First-principles data

[r2SCAN] Sc3GaO6 [R-3, rhombohedral]: net moment = 0.00 μB per atom
[HSE06] scheelite-type BaWO4: net moment = 0.00 μB per atom
[r2SCAN] ScIn2S4 [C2/m, monoclinic]: net moment = 0.00 μB per atom
[r2SCAN] NaSn5 [P-421m]: net moment = 0.00 μB per atom
[r2SCAN+rVV10] CsSnS3 [P-1, triclinic]: net moment = 0.00 μB per atom
[r2SCAN] Sc5Si4 [Cmce]: net moment = 0.00 μB per atom
[r2SCANh] Cs2SnAs2 [Ibam, orthorhombic]: net moment = 0.00 μB per atom
[r2SCAN+rVV10] Rb2AgTaTe4 [Fddd, orthorhombic]: net moment = 0.00 μB per atom